optB88-vdW//rev-vdW-DF2 gives the NH3 + Cl → NH2 + HCl reaction with all species adsorbed on Ir(111) (remark: not checked against measurements) a reaction energy (each species adsorbed separately) of 1.44 eV.
RPBE gives Al_4 cluster adsorbed on Ag(111) (most stable cluster geometry obtained, surface reaction not included) (remark: the same calculation in r2SCAN+rVV10 missed its lab check) a binding energy per atom against isolated adatoms (positive if bound) of 0.60 eV, an energy to detach one atom as an isolated adatom of 0.97 eV, an energy per atom relative to the bulk metal of 0.53 eV, a binding energy per atom against free atoms (positive if bound) of 2.63 eV and an energy to split into adsorbed clusters of 2 and 2 atoms of 1.12 eV.
rev-vdW-DF2 predicts that Ta(CH2) adsorbed on the (10-12) facet of TaSi2 with Si as the terminating layer has a shortest bond from adsorbate Ta to surface Si of 2.53 Å, a shortest bond from adsorbate Ta to surface Ta of 2.98 Å, a shortest bond from adsorbate C to surface Si of 1.91 Å, a Ta-C bond length within the adsorbate of 2.18 Å and a C-H bond length within the adsorbate of 1.10 Å.
DFT-HSE06 gives Hf0.5Zr0.5O2 (polar orthorhombic, Pca2_1) co-doped with Y on 6.25% and Ge on 3.12% of cation sites, with charge-compensating vacancies on 1.56% of the O sublattice (zero external stress, one Zr15Hf14Y2GeO63 SQS supercell, one domain, index 1 for the long axis and 3 for the polar axis, pointing along P relative to fluorite) (remark: not checked against measurements; functionals disagree widely) a piezoelectric constant d33 of -0.5 pm/V and a piezoelectric constant d33,f of a clamped film (along c) of -2.00 pm/V.
DFT-HSE06 gives substitutional cobalt on the zinc site (Co_Zn) in B4 zinc monoxide (charge +1, spin 2, about Cs symmetry, nucleus: Co with 4 O at 1.86 to 1.89 Å, part of the defect and with the most spin) (remark: not checked against measurements) a quadrupole coupling eQVzz/h of ⁵⁹Co of 216 MHz and a field-gradient asymmetry η of 0.04.
DFT-PBEsol gives Cl substituting for Al at the Σ5 (310)[001] symmetric tilt grain boundary in CsCl-type IrAl (one solute atom per 0.85 nm²) (remark: not checked against measurements) a Rice-Wang change in the work of separation per solute atom (negative if embrittling) (solute at its most stable site on either fracture surface) of -2.64 eV.
PBE0-D3(BJ) on r2SCAN+rVV10 geometries predicts that the reaction B-C + H2O → B-OH + H-C of one molecule with one B-C bond in amorphous SiBCN with 8% H (modelled as Si28B24N54C8H10) (at one 1.6 Å bond picked as typical, with the attacked B bonded to 2 N and 1 C, and the leaving C to 4 B at angles of 108°, 118° and 119° to the bond) (remark: barely checked against measurements; the glass is a bond-switching model; this glass's gap and easiest reactions may be those of defects; probably about 0.2 eV too low, to judge by coupled cluster on molecules) has a transition-state energy (relative to the free gas and the empty glass) of 1.11 eV and an activation barrier (from the molecule's lowest state beside the bond) of 1.61 eV.
HSE06 on r2SCAN geometries predicts that an O atom (bonded to 4 Zn; 2.97 Å from the defect) at an O vacancy holding one H (charge +1; as H on metal; the missing O was bonded to 1 Ga and 3 Zn; nearest metals Zn at 1.7 Å, Zn at 1.9 Å, Zn at 2.2 Å, Ga at 2.9 Å and Zn at 2.9 Å) in In-Ga-Zn oxide (amorphous, 1:3:6 metal atomic ratio) (remark: such values missed their lab check; a learned potential made the glass) has a quadrupole coupling C_Q of ¹⁷O of 1.81 MHz.
PBEsol ΔSCF on HSE06 geometries gives an O atom (bonded to 3 Al at 1.79 to 1.81 Å; 2.5 Å from the defect's centre; 2.6 Å into the amorphous Al2O3 from the interface) at an O vacancy (charge +2; 3.3 Å into the amorphous Al2O3 from the interface) in a stack of Al2O3/cation-terminated In0.5Ga0.5As(001) (remark: atoms' shifts narrowly missed their lab check; one small model of the interface; the alloy is an ordered stand-in) a core-level O 1s binding-energy shift (relative to the mean line inside the amorphous Al2O3 without the defect) of 1.16 eV, an initial-state part of the O 1s shift (relative to the mean line inside the amorphous Al2O3 without the defect) of 1.34 eV and a final-state (screening) part of the O 1s shift (relative to the mean line inside the amorphous Al2O3 without the defect) of -0.18 eV.
DFT-r2SCAN predicts that substitutional potassium on the silicon site (K_Si) in 3C-carborundum has a distance from the K atom to its nearest neighbour, C (charge -1) of 2.28 Å and a displacement of the K atom from the lattice site (charge -1) of 0.22 Å.
LAK + Boltzmann transport with a constant mean free path gives L12 TiRh3 (after r2SCAN structural relaxation) (remark: the same calculation in r2SCAN missed its lab check) an apparent carrier density from the size of the mean Hall coefficient at 295 K of 4.55 ×10²² cm⁻³ and a Hall mobility at 295 K per nm of mean free path of 1.89 cm²/(V s).
ωB97M-V//PBE0-D3(BJ) predicts that the gas-phase reaction BiCl3 + H2O → BiCl2(OH) + HCl (remark: not checked against measurements; the saddle lies below the separated products; the barrier from the reactants' complex may be much higher) has an activation enthalpy at 298 K (one step, from separated reactants) of 36.3 kJ/mol, a Gibbs energy of activation at 298 K and 1 bar (one step, from separated reactants) of 78 kJ/mol, a Gibbs energy of activation at 500 K and 1 bar (one step, from separated reactants) of 107 kJ/mol and a Gibbs energy of activation at 700 K and 1 bar (one step, from separated reactants) of 136 kJ/mol.
r2SCAN+rVV10 gives the CF2/NiAl(110) adsorption system with a bare substrate (non-dissociative adsorption, θ = 1.08 nm⁻²) (remark: at best metastable, as a reacted form is lower in r2SCAN+rVV10) a net Bader charge on the adsorbate of -0.25 e and a work function change on adsorption of -0.12 eV.
DFT-r2SCAN predicts that an O atom (bonded to 4 In; to 3 In without the defect; 3.30 Å from the defect) at interstitial H (charge +1; as a hydroxyl; nearest metals In at 2.7 Å, In at 2.8 Å, In at 2.8 Å, Ga at 3.0 Å and In at 3.2 Å) in amorphous In-Ga mixed oxide with a molar In-to-Ga ratio of 3:1 (remark: not checked against measurements; a learned potential made the glass; includes a lasting rearrangement of the glass; without the cell's charged background, about 0.2 eV higher per unit of positive charge; with the core hole its sign may differ) has an initial-state O 1s binding-energy shift (relative to its element's mean in the defect-free film) of -0.44 eV and an initial-state O 1s binding-energy shift (relative to the same atom without the defect) of -0.02 eV.
HSE06 on r2SCAN geometries gives an O atom (bonded to 1 In, 2 Ga and 1 Zn at 1.89 to 2.30 Å) in amorphous In-Ga-Zn oxide (In:Ga:Zn = 1:3:2) (defect-free, quenched sample 7) (remark: such values missed their lab check; a learned potential made the glass; the sign means little, as η is near 1) a quadrupole coupling C_Q of ¹⁷O of 1.76 MHz.
DFT-r2SCAN gives a Si dangling bond (backed by two N and one O) near the interface of SiO2 on Si3N4 (0.7 Å into the a-Si3N4 from interface 2) (remark: one site in one model; shallow levels aren't counted; its depth differs with its charge) a stable charge with the Fermi level at the VBM of amorphous Si3N4 of 1 e and a stable charge with the Fermi level at the CBM of amorphous Si3N4 of -1 e.
DFT-r2SCAN gives wurtzite-structure Al0.67Sc0.33N with 12.5% cation-site occupancy by silicon and 4.17% charge-compensating metal-site vacancies (fully relaxed, single Al24Sc16Si6N48 SQS) (remark: the same calculation in r2SCAN+rVV10 missed its lab check) an optical permittivity perpendicular to c of 4.99 and an optical permittivity along c of 5.17.
rev-vdW-DF2 predicts that SiCl2I* → SiClI* + Cl* on Co/Si-terminated CoSi(100) (remark: not checked against measurements) has a reaction energy (each species adsorbed separately) of -0.07 eV.
LAK gives NiAs-type PtSb (after r2SCAN structural relaxation) a mean Fermi velocity of 9.61 ×10⁵ m/s.
DD-PBE0 + transition-state theory with r2SCAN prefactors predicts that V_O defect in amorphous Ga-Zn oxide, Ga/Zn = 2/1 (independent structural model 8 with 168 atoms) (remark: a learned potential made the glass; not checked against measurements; corrected for the glass's own relaxation) has a log10 of the defect's diffusivity in cm²/s (at 100 °C, Fermi level at the conduction band minimum, with trapping at charge 0) of -49.7, a log10 of the defect's diffusivity in cm²/s (at 200 °C, Fermi level at the conduction band minimum, with trapping at charge 0) of -39.4, a log10 of the defect's diffusivity in cm²/s (at 300 °C, Fermi level at the conduction band minimum, with trapping at charge 0) of -32.7 and a log10 of the defect's diffusivity in cm²/s (at 400 °C, Fermi level at the conduction band minimum, with trapping at charge 0) of -28.1.
B2GP-PLYP-D3(BJ)//ωB97X-D3(BJ) predicts that the gas-phase dissociative electron attachment e⁻ + AlH(SMe) → AlH⁻ + SMe (remark: not checked against measurements) has a thermochemical threshold energy at 0 K of 2.30 eV.
ωB97X-D3(BJ) gives gaseous GaH(AsH3) (name: (arsine)hydridogallium) a zero-point energy of 0.768 eV, a lowest harmonic wavenumber of 57 cm-1 and a highest harmonic wavenumber of 2310 cm-1.
r2SCAN on HSE06 geometries predicts that a vacancy–titanium defect pair (V_O–Ti_Hf) in m-hafnium dioxide (charge -1, spin 1/2, on the O site with 3 Hf at a mean 2.08 Å, about C1 symmetry, nucleus: O with 3 Hf at 2.10 to 2.18 Å and 1 Ti at 2.41 Å, 2.41 Å from the atom with the most spin) has a quadrupole coupling eQVzz/h of ¹⁷O of -0.77 MHz and a net spin on the atom (in its Voronoi cell) of 0.010 electrons.
r2SCAN-D4//ωB97X-D3(BJ) predicts that dissociative electron attachment to gas-phase BHBr2 yielding BBr2⁻ + H (remark: not checked against measurements) has a thermochemical threshold energy at 0 K of 2.78 eV.